Computed values

## Y3AlO6 (Cmc21)
r²SCAN0 results
mean atomic volume: 12.9 Å^3/atom

## Hf3ZrO (Cm)
HSE06, intrinsic part, bands filled at 300 K results
spin-Hall conductivity (SHC) at the HSE06 level: -96 ħ/e S/cm
HSE06 intrinsic SHC for a spin current polarized along its flow direction: 300 ħ/e S/cm

## PtNi7 (Fm-3m)
Meep, on r²SCAN results
365 nm extinction ratio as a wire-grid polarizer: 23.6 dB
transmission of the wire grid at 365 nm: 70 %

## Ta3Pd2 (R-3m), (0001) surface
r²SCAN+rVV10 results
surface energy: 2.16 J m⁻²

## Nb5Se4 (I4/m)
r²SCAN, from the Fermi surface results
mean plasma frequency: 3.01 eV

## LiFe6Ge4 (R-3m), (02-21) surface
DFT-r2SCAN results
surface energy: 1.36 J m⁻²

## Th2SrTe5 (P2_1/c)
r²SCAN+rVV10 results
G-modulus: 23 GPa
E-modulus: 60 GPa

## GaTiSi (Cmcm)
DFT-PBEsol results
G-modulus: 91 GPa
E-modulus: 222 GPa